{"compound": "Ru(CH3C(O)CHC(CH2)O)(acac) adsorbed on Ru(10-11)", "system": "acac: acetylacetonate", "method": "optB88-vdW//rev-vdW-DF2", "remark": "the same calculation in rev-vdW-DF2 missed its lab check", "energy of formation from Ru(s), CH₄(g), H₂O(g) and H₂(g) [eV]": 7.45}